Simulation summary

At the HSE12 level, HRhSe2 (space group Pmn21) (on the lattice of HRhS2) shows a calculated smallest direct gap of 1.070 eV.

According to GGA-PBEsol, Ga3 In3 Lu2 N8 (space group P3m1) has a calculated smallest direct gap of 0.570 eV.